Calculated properties

a free-standing (112) film of 8 cation layers cut from tetragonal (P42/nmc) HfO2, indexed on a 3.6 × 3.6 × 5.2 Å cell, with 4 H2O taken up on each face per 36 Å² cell
functional: r2SCAN+rVV10
remark: not checked against measurements; it may have no barrier to the lower form; only metastable
deviation of the cation interplanar spacing d_1,2 from its bulk value (planes indexed from the surface, averaged over the two film surfaces): -8.3 %
deviation of the cation interplanar spacing d_2,3 from its bulk value (planes indexed from the surface, averaged over the two film surfaces): 8.7 %
deviation of the cation interplanar spacing d_3,4 from its bulk value (planes indexed from the surface, averaged over the two film surfaces): -2.5 %
deviation of the cation interplanar spacing d_4,5 from its bulk value (planes indexed from the surface, averaged over the two film surfaces): 3.8 %

polar o-phase (Pca21) Hf0.5Zr0.5O2 (111) film with 5 layers of metal ions and vacuum on both sides, polar axis c, Hf and Zr in alternate planes, with 3 H2O taken up on each face per 45 Å² cell
functional: r2SCAN+rVV10
remark: not checked against measurements
(d_1,2 − d_bulk)/d_bulk for cation planes numbered from the +P face: 1.2 %
(d_2,3 − d_bulk)/d_bulk for cation planes numbered from the +P face: 0.7 %
(d_3,4 − d_bulk)/d_bulk for cation planes numbered from the +P face: 0.5 %
(d_4,5 − d_bulk)/d_bulk for cation planes numbered from the +P face: 0.3 %

polar o-phase (Pca21) ZrO2 (001) film with 6 layers of metal ions and vacuum on both sides, polar axis c, with 2 H2O taken up on each face and 1 × (H⁺ taken off on the positive face and H⁺ added on the negative face) per 27 Å² cell
functional: r2SCAN+rVV10
remark: not checked against measurements
(d_1,2 − d_bulk)/d_bulk for cation planes numbered from the +P face: -0.3 %
(d_2,3 − d_bulk)/d_bulk for cation planes numbered from the +P face: -0.6 %
(d_3,4 − d_bulk)/d_bulk for cation planes numbered from the +P face: -0.3 %
(d_4,5 − d_bulk)/d_bulk for cation planes numbered from the +P face: 0.1 %
(d_5,6 − d_bulk)/d_bulk for cation planes numbered from the +P face: -0.6 %